Simulation summary

1. monoclinic C6H4Br2 [P2_1/c]: r2SCAN+rVV10 shear modulus 5.3 GPa, Young's modulus 13.6 GPa, Poisson ratio 0.30, density 2.47 g/cm³, hydrostatic bulk modulus 10.8 GPa, universal anisotropy index 0.74
2. triclinic BaBi6O4(AsO4)4 [P-1]: r2SCAN shear modulus 30.0 GPa, Young's modulus 76.0 GPa, Poisson ratio 0.27, density 7.18 g/cm³, hydrostatic bulk modulus 53.2 GPa, universal anisotropy index 0.90
3. tetragonal Nb4Co4Si7 [I4/mmm]: r2SCAN shear modulus 139 GPa, Young's modulus 347 GPa, Poisson ratio 0.25, density 6.92 g/cm³, hydrostatic bulk modulus 227 GPa, universal anisotropy index 0.04
4. orthorhombic TiTa3W4 [Immm]: r2SCAN shear modulus 76.0 GPa, Young's modulus 206 GPa, Poisson ratio 0.36, density 16.6 g/cm³, hydrostatic bulk modulus 238 GPa, universal anisotropy index 0.05
5. rhombohedral CaGeF [R-3m]: r2SCAN shear modulus 43.9 GPa, Young's modulus 108 GPa, Poisson ratio 0.23, density 3.98 g/cm³, hydrostatic bulk modulus 66.7 GPa, universal anisotropy index 0.10
6. monoclinic RbNaTiO3 [C2/c]: r2SCAN shear modulus 21.9 GPa, Young's modulus 59.3 GPa, Poisson ratio 0.36, density 3.80 g/cm³, hydrostatic bulk modulus 64.5 GPa, universal anisotropy index 15
7. tetragonal Zr3Ru2Zn [P4/mmm]: r2SCAN shear modulus 74.8 GPa, Young's modulus 194 GPa, Poisson ratio 0.30, density 8.48 g/cm³, hydrostatic bulk modulus 159 GPa, universal anisotropy index 0.11
8. tetragonal Sr3GeO5 [P4/ncc]: r2SCAN shear modulus 42.5 GPa, Young's modulus 101 GPa, Poisson ratio 0.19, density 4.96 g/cm³, hydrostatic bulk modulus 47.1 GPa, universal anisotropy index 1.1
9. orthorhombic DyAsSe [Pnma]: r2SCAN shear modulus 54.3 GPa, Young's modulus 133 GPa, Poisson ratio 0.23, density 7.88 g/cm³, hydrostatic bulk modulus 81.3 GPa, universal anisotropy index 0.38
10. C12H10BiCl3N2 [P-1]: r2SCAN+rVV10 shear modulus 9.4 GPa, Young's modulus 24.3 GPa, Poisson ratio 0.30, density 2.45 g/cm³, hydrostatic bulk modulus 13.6 GPa, universal anisotropy index 17
11. orthorhombic Co2O3 [Pbcn]: r2SCAN+U shear modulus 182 GPa, Young's modulus 448 GPa, Poisson ratio 0.23, density 6.70 g/cm³, hydrostatic bulk modulus 279 GPa, universal anisotropy index 0.14 [measured: Co2O3 (hexagonal): density = 5.18 g/cm³]
12. rhombohedral BiSbTe2S [R3m]: r2SCAN+rVV10 shear modulus 19.1 GPa, Young's modulus 47.6 GPa, Poisson ratio 0.24, density 6.63 g/cm³, hydrostatic bulk modulus 27.8 GPa, universal anisotropy index 1.7
13. tetragonal BaRhSnGe2 [I4mm]: r2SCAN shear modulus 38.9 GPa, Young's modulus 100 GPa, Poisson ratio 0.29, density 7.27 g/cm³, hydrostatic bulk modulus 79.8 GPa, universal anisotropy index 0.00
14. orthorhombic Ti2PdZn3 [Fmmm]: r2SCAN shear modulus 45.3 GPa, Young's modulus 121 GPa, Poisson ratio 0.33, density 7.43 g/cm³, hydrostatic bulk modulus 116 GPa, universal anisotropy index 1.6
15. monoclinic ScTi4Se8 [C2]: r2SCAN shear modulus 36.5 GPa, Young's modulus 89.4 GPa, Poisson ratio 0.22, density 5.00 g/cm³, hydrostatic bulk modulus 53.0 GPa, universal anisotropy index 0.43
16. orthorhombic CaPd5Si2 [Immm]: r2SCAN shear modulus 50.5 GPa, Young's modulus 134 GPa, Poisson ratio 0.33, density 7.86 g/cm³, hydrostatic bulk modulus 125 GPa, universal anisotropy index 0.58
17. hexagonal LaInO3 [P6_3/mmc]: r2SCAN shear modulus 54.8 GPa, Young's modulus 145 GPa, Poisson ratio 0.33, density 6.38 g/cm³, hydrostatic bulk modulus 141 GPa, universal anisotropy index 0.11
18. monoclinic Ca2Ti3O8 [C2/m]: r2SCAN shear modulus 57.8 GPa, Young's modulus 153 GPa, Poisson ratio 0.32, density 3.65 g/cm³, hydrostatic bulk modulus 138 GPa, universal anisotropy index 0.84
19. La2Au4GeBi [P-3m1]: r2SCAN shear modulus 15.9 GPa, Young's modulus 44.7 GPa, Poisson ratio 0.41, density 11.6 g/cm³, hydrostatic bulk modulus 80.7 GPa, universal anisotropy index 0.79
20. Zr2N2Te [P-3m1]: r2SCAN shear modulus 72.2 GPa, Young's modulus 185 GPa, Poisson ratio 0.28, density 6.69 g/cm³, hydrostatic bulk modulus 140 GPa, universal anisotropy index 0.11
21. KBiP2S7 [P21/c]: r2SCAN+rVV10 shear modulus 12.4 GPa, Young's modulus 31.9 GPa, Poisson ratio 0.29, density 3.34 g/cm³, hydrostatic bulk modulus 24.6 GPa, universal anisotropy index 0.74
22. tetragonal MnPt2Cu [P4/mmm]: r2SCAN shear modulus 81.0 GPa, Young's modulus 214 GPa, Poisson ratio 0.32, density 15 g/cm³, hydrostatic bulk modulus 195 GPa, universal anisotropy index 0.65
23. monoclinic CrTi4S8 [C2/m]: r2SCAN shear modulus 48.4 GPa, Young's modulus 115 GPa, Poisson ratio 0.18, density 3.54 g/cm³, hydrostatic bulk modulus 57.7 GPa, universal anisotropy index 0.44
24. rhombohedral HfNb2Au6 [R-3m]: r2SCAN shear modulus 60.0 GPa, Young's modulus 162 GPa, Poisson ratio 0.35, density 16.2 g/cm³, hydrostatic bulk modulus 177 GPa, universal anisotropy index 1.0
25. monoclinic Ca4FeO5 [C2/m]: r2SCAN+U shear modulus 77.4 GPa, Young's modulus 192 GPa, Poisson ratio 0.24, density 3.77 g/cm³, hydrostatic bulk modulus 122 GPa, universal anisotropy index 0.06
26. tetragonal LaRhGa2Al4 [P4/mmm]: r2SCAN shear modulus 63.2 GPa, Young's modulus 156 GPa, Poisson ratio 0.24, density 5.44 g/cm³, hydrostatic bulk modulus 98.7 GPa, universal anisotropy index 0.04
27. hexagonal Zr3ZnC2 [P6_3/mmc]: r2SCAN shear modulus 69.0 GPa, Young's modulus 177 GPa, Poisson ratio 0.28, density 6.36 g/cm³, hydrostatic bulk modulus 133 GPa, universal anisotropy index 0.93
28. rhombohedral Ti2Pt3Cu3 [R32]: r2SCAN shear modulus 59.9 GPa, Young's modulus 162 GPa, Poisson ratio 0.35, density 12.7 g/cm³, hydrostatic bulk modulus 179 GPa, universal anisotropy index 0.34
29. YCu2Sn [P63/mmc]: r2SCAN shear modulus 42.5 GPa, Young's modulus 111 GPa, Poisson ratio 0.30, density 7.48 g/cm³, hydrostatic bulk modulus 92.1 GPa, universal anisotropy index 0.20
30. tetragonal Er2Ti3Si4 [P4_12_12]: r2SCAN shear modulus 87.0 GPa, Young's modulus 211 GPa, Poisson ratio 0.21, density 6.21 g/cm³, hydrostatic bulk modulus 122 GPa, universal anisotropy index 0.12
31. SrGeF6 [R-3]: r2SCAN shear modulus 11.1 GPa, Young's modulus 25.2 GPa, Poisson ratio 0.14, density 3.80 g/cm³, hydrostatic bulk modulus 10.2 GPa, universal anisotropy index 19
32. tetragonal YNiZnSi2 [I-4m2]: r2SCAN shear modulus 79.5 GPa, Young's modulus 197 GPa, Poisson ratio 0.24, density 5.71 g/cm³, hydrostatic bulk modulus 125 GPa, universal anisotropy index 0.12